Computed values

Zr2SiAsS2 (P-4m2) by DFT-r2SCAN => magnetic moment 0.0 μB/atom
Bi2Ir3Te9 (Cmcm, orthorhombic) by DFT-r2SCAN => magnetic moment 0.0 μB/atom
Li2HfNb6O11 (P-3m1, trigonal) by r²SCAN0 => magnetic moment 0.0 μB/atom
LaWSbO6 (Pna21) by DFT-r2SCAN => magnetic moment 0.0 μB/atom
Be2GaSi2N5 (Cc, monoclinic) by LAK => magnetic moment 0.0 μB/atom
LiSbS2 (C2/m) by r²SCAN+D4 => magnetic moment 0.0 μB/atom
Ca2PbSnSi2O10 (P21/c, monoclinic) by DFT-r2SCAN => magnetic moment 0.0 μB/atom
Cs3Bi2Ta3O12 (P21/m, monoclinic) by r²SCAN+rVV10 => magnetic moment 0.0 μB/atom
ZrWSi (P4/nmm, tetragonal) by DFT-r2SCAN => magnetic moment 0.0 μB/atom
BaIrSb2 (Cmcm, orthorhombic) by DFT-r2SCAN => magnetic moment 0.0 μB/atom
Li6CdGe3Te2S8 (C2) by DFT-r2SCAN => magnetic moment 0.0 μB/atom
Zr2N (P4/mmm, tetragonal) by DFT-r2SCAN => magnetic moment 0.0 μB/atom
Cu2S (P21, monoclinic) by DFT-r2SCAN => magnetic moment 0.0 μB/atom
TlFe(CO3)(TeO3) (P1, triclinic) by r²SCAN+U+rVV10 => magnetic moment 0.0 μB/atom
ordered Cs0.25K0.75 (P63/mmc, hexagonal) by DFT-r2SCAN (remark: the magnetic order is undecided) => magnetic moment 0.1 μB/atom
Ba4W3S7 (Fm-3m, cubic) by DFT-r2SCAN => magnetic moment 0.0 μB/atom
CoSiTe (Pbca, orthorhombic) by r²SCAN+rVV10 => magnetic moment 0.0 μB/atom
Na4Pd7Ga6 (Im-3m) by DFT-r2SCAN => magnetic moment 0.0 μB/atom
Hf9Pd4Au (P4/mmm) by DFT-r2SCAN => magnetic moment 0.0 μB/atom
Co2NbGe (Fm-3m, cubic) by DFT-r2SCAN => magnetic moment 0.7 μB/atom
Tm2O2(CN2) (P-3m1, trigonal) by r²SCAN+rVV10 (remark: 4f moments left out) => magnetic moment 0.0 μB/atom
Ca6FeCrN6 (R3, rhombohedral) by DFT-r2SCAN => magnetic moment 0.1 μB/atom
LiTh2N3 (Immm) by DFT-PBEsol => magnetic moment 0.0 μB/atom
Ba5HgTa24O66 (P321) by DFT-r2SCAN => magnetic moment 0.0 μB/atom
Li3Hf9N11 (P2/m) by DFT-r2SCAN => magnetic moment 0.0 μB/atom
Cs2AsP2 (Fmmm) by r²SCAN+rVV10 => magnetic moment 0.0 μB/atom
Ti19GeS36 (P-3m1, trigonal) by DFT-r2SCAN => magnetic moment 0.0 μB/atom
Sc3GeN (Pm-3m, cubic) by DFT-r2SCAN => magnetic moment 0.0 μB/atom
As7PO20 (P1) by DFT-r2SCAN => magnetic moment 0.0 μB/atom
Zr2MoSi2 (P4/mbm, tetragonal) by DFT-r2SCAN => magnetic moment 0.0 μB/atom
CuAlSi2N4 (I-4, tetragonal) by DFT-r2SCAN => magnetic moment 0.0 μB/atom
LaNi7Pt48Zn7Al (F-43m) by DFT-r2SCAN (remark: the magnetic order is undecided) => magnetic moment 0.2 μB/atom